Simulation summary

We ran DD-r2SCANH with spin-orbit coupling on CuAu-ordered Ga0.5Al0.5As and found that its E_g^dir − E_g (DD-r2SCANH) is 0.09 eV. We ran r2SCAN+U+rVV10 on Cu(HCO3)(NO3) in Pmn21, no. 31 and found that its largest atom-resolved magnetic moment is 0.72 μB, its μ_0M is 0.00 T and its energetic preference for ferromagnetism over the lowest-lying alternative ordering is -14.9 meV per magnetic atom.